Computed values

Formula, Space group, Case, Functional, Remark, Highest Γ-point phonon frequency [cm^-1]
trigonal CdBeNCl, P3m1, at p = 20 GPa, PET-OMAD-S (machine-learned potential), without LO-TO splitting, 1263
PdCuSn2, Pnnm, -, WC, without LO-TO splitting, 226
tetragonal NiCoB2, P4/mmm, -, MACE-MPA-0 (machine-learned potential), without LO-TO splitting, 490
CuCoOSe, R3m, -, PET-MAD-S 1.6 (machine-learned potential), without LO-TO splitting, 660
CdHgSe2, P3m1, +1.2% uniaxial strain along [1-100], PET-OMAD-S (machine-learned potential), without LO-TO splitting, 179
monoclinic Sc5Zr3Si8, C2, -, SevenNet-0 (machine-learned potential), without LO-TO splitting, 377
K3PS2Se2, Fmm2, -, DFT (r2SCAN), without LO-TO splitting, 546
tetragonal Mg2SSe, P-4m2, -, DFT-PBEsol, without LO-TO splitting, 326
LaGa2, P6/mmm, -, DFT-PBEsol, without LO-TO splitting, 247
trigonal W2Ti4CN, P-3m1, -, SevenNet-0 (machine-learned potential), without LO-TO splitting, 534
1T-PdTe2, -, biaxially strained by +3.6% in the (0001) plane, CHGNet 0.3.0 (machine-learned potential), without LO-TO splitting, 117
Pb2MgS2Se, P-3m1, +2% biaxial strain in the (0001) plane, SevenNet-l3i5 (machine-learned potential), without LO-TO splitting, 228